We ran TM on TiNi4Cu in F-43m (on the lattice of ScNi4Cu) (remark: doubtful) and found that its density of states within about 0.2 eV of the Fermi level is 0.654 states/eV per atom.

We ran WC on B3GaP4 in P3m1 and found that its density of states within about 0.2 eV of the Fermi level is 0.087 states/eV per atom.

When ordered CdS0.5Te0.5 in R-3m is calculated with PBEsol, the density of states within about 0.2 eV of the Fermi level is 0.266 states/eV per atom.

We ran PBEsol on Ti3Ru3BP2 in P-62m (on the lattice of Sc3Ru3BP2) and found that its density of states within about 0.2 eV of the Fermi level is 0.996 states/eV per atom.

We ran PBEsol on TaRuRhGa in F-43m and found that its density of states within about 0.2 eV of the Fermi level is 0.947 states/eV per atom and its mean Fermi velocity is 2.454 10⁵ m/s.

When CuGePSe in R3m (on the lattice of CuGePS) is calculated with PBEsol, the density of states within about 0.2 eV of the Fermi level is 0.167 states/eV per atom and the mean Fermi velocity is 4.299 10⁵ m/s.

We ran PBEsol on BaSbP in Cmmm (at 4.5 GPa) (remark: doubtful) and found that its density of states within about 0.2 eV of the Fermi level is 0.281 states/eV per atom.

We ran LDA on AgLa2Y in P4mm and found that its density of states within about 0.2 eV of the Fermi level is 1.347 states/eV per atom and its mean Fermi velocity is 2.706 10⁵ m/s.

We ran r²SCAN-L on Ni2B in C2/m and found that its density of states within about 0.2 eV of the Fermi level is 0.467 states/eV per atom.

When AgTaWMo in Pmmm is calculated with HSEsol, the density of states within about 0.2 eV of the Fermi level is 0.549 states/eV per atom and the mean Fermi velocity is 4.430 10⁵ m/s.

We ran HISS on ScZnGa5 in P4/mmm (on the lattice of YZnGa5) and found that its density of states within about 0.2 eV of the Fermi level is 0.289 states/eV per atom.

When HfTi2Li3 in P4/mmm is calculated with optB88-vdW, the density of states within about 0.2 eV of the Fermi level is 1.145 states/eV per atom, the spin polarisation near the Fermi level is -16.62 % and the largest spin moment on one atom is 0.586 μB.

When Ag2CdVTe4 in I-42m (-0.5% uniaxial strain along [001]) is calculated with PBEsol, the density of states within about 0.2 eV of the Fermi level is 0.380 states/eV per atom, the spin polarisation near the Fermi level is 98.67 %, the largest spin moment on one atom is 1.204 μB, the energy relative to the unstrained cell is 0.018 meV/atom and the uniaxial stress, positive in tension is -0.087 GPa.

When TaNi2 in P6/mmm is calculated with HISS, the density of states within about 0.2 eV of the Fermi level is 0.742 states/eV per atom and the mean Fermi velocity is 5.650 10⁵ m/s.

We ran mBEEF on YPtP in P-6m2 and found that its density of states within about 0.2 eV of the Fermi level is 0.349 states/eV per atom and its mean Fermi velocity is 5.820 10⁵ m/s.

When PbGe7 in I-42m is calculated with r²SCAN, the density of states within about 0.2 eV of the Fermi level is 0.019 states/eV per atom.